Compound & Symmetry & Method & Formation energy [eV per atom] \\
\hline
ZnTl$_{2}$MgF$_{6}$ & Fm$\bar{3}$m, no. 225 & DFT (LDA) & -2.58 \\
SnCdGe$_{2}$As$_{4}$ & I$\bar{4}$, no. 82 & vdW-DF3-opt1 & 0.08 \\